Computed values

Crystal & Space group & Case & Method & Result \\
\hline
Fe5PtPd2Ni2 & P4mm & - & MACE-MPA-0 (machine-learned potential) & shear modulus (Hill average) 77.84 GPa; Young's modulus (Hill average) 203.7 GPa; elastic constant C11 296.6 GPa; elastic constant C12 75.09 GPa; elastic constant C13 148.9 GPa; elastic constant C33 259.5 GPa \\
Y3Se2 & R-3c & (10-11) surface, 8.5 Å film & r2SCAN & mean distance to the nearest neighbour 2.755 Å; distance between the film's outermost nuclei 7.350 Å; shortest distance between two atoms 2.709 Å \\
Zr3Cr2N5 & C2/m & neutral Zr vacancy (site 1 of 2), 30-atom cell & r2SCAN & mean outward shift of the defect site's first shell of neighbours 0.097 Å; largest shift of a host atom 0.159 Å \\
YTaN2 & R-3m & - & LDA & density of states within about 0.4 eV of the Fermi level 0.334 states/eV per atom \\